Compound  System  Theory  Lowest zone-centre optic mode frequency (negative when imaginary) [cm-1]  Average high-frequency dielectric constant  Direction-averaged n(0)  experiment
NaCl-type MgSe  +1.5% uniaxial strain along [110]  r2SCAN  169.7  5.760  2.400  unstrained MgSe (rock salt, Fm-3m): refractive index 2.44 (at 589 nm); unstrained MgSe (rock-salt, Fm-3m): electronic permittivity 5.95